{"formula": "one H atom on free-standing graphene with a 21.8° tilt boundary of pentagons and heptagons", "xc": "r2SCAN+rVV10", "remark": "bonds of the sheet break open; the atom probably desorbs more easily than it passes", "zero-point correction to the translocation barrier relative to the initial adsorption site [eV]": -0.09}
{"formula": "GaSb (F-43m) with C on 6.25% of the Ga sites (1.1×10²¹ cm⁻³)", "case": "periodic array of neutral dopants, at the undoped r2SCAN+rVV10 lattice, no spin-orbit coupling", "xc": "TASK on r2SCAN geometries", "remark": "not checked against measurements; its carriers are neither clearly free nor bound; the conduction band edge is ill-defined", "doping-induced energy shift of the bottom level of the split CB edge manifold [eV]": -1.021, "Bloch spectral weight of the lowest-lying level of the split CB edge [%]": 53, "dopant-induced shift of the second-lowest CBM sublevel [eV]": 0.671, "unfolding weight of the second CBM sublevel in order of increasing energy [%]": 33, "energy change from undoped to doped crystal for the third-lowest sublevel of the conduction band minimum [eV]": 1.016, "spectral weight of the third-lowest level into which the conduction band edge splits [%]": 10}